Calculated properties

| crystal | symmetry | method | result | measured |
|---|---|---|---|---|
| Ni9Mn2Nb | P4/mmm | phonons alone in PBEsol, with the spins held in order, at 300 K | phonon contribution to the electrical resistivity at 300 K 26.56 μΩ·cm; phonon-limited electron MFP at 300 K 6.3 nm | - |
| FeCrP2O8 | P2_1/m | r2SCAN | offset of the first spectral maximum above the first inflection 1.6 eV | - |
| Ga3BN4 | Cm | r2SCAN | crystal density 5.77 g/cm3; ΔE vs. competing phases 271 meV atom⁻¹; energy of cohesion 4.80 eV per atom | - |
| calcite-type CdCO3 | - | r2SCAN | crystal density 4.98 g/cm3; ΔE vs. competing phases -186 meV atom⁻¹; energy of cohesion 4.95 eV per atom | density 4.96 g/cm³ |
| In2CuSc | I4/mmm | r2SCAN+rVV10, with independent particles | 365 nm k value of the film 2.72; Re(ñ) of the film at 365 nm 2.38 | - |
| CrCu6O8Cl | Fm-3m | r2SCAN+U | formation energy per atom -1.00 eV per atom | - |
| AgPt2Ca2 | Immm | r2SCAN | average volume per atom 21.6 Å3/atom | - |
| Sc2SrTe4 | Pnma | HSE06 | calculated band gap 1.08 eV | - |
| Ag2HgGeTe4 | I-4 | Boltzmann equation in r2SCAN | proportion of κL due to wave-like phonon tunnelling at 300 K (Boltzmann equation, r2SCAN) 15.58 %; average phonon broadening relative to mode frequency at 300 K from the BTE with the r2SCAN functional 6.78 % | - |
| NiY2Ge6 | Cmce | r2SCAN | incompressibility 97 GPa | - |
| Fe3Mn3Li4Sb2O16 | P1 | r2SCAN+U | shear modulus 73 GPa; Young's modulus E 188 GPa | - |
| MgZn2As2O8 | P2_1/c | r2SCAN | highest principal lattice thermal conductivity (LTC) at 300 K from an r2SCAN phonon BTE calculation 2.73 W/mK | - |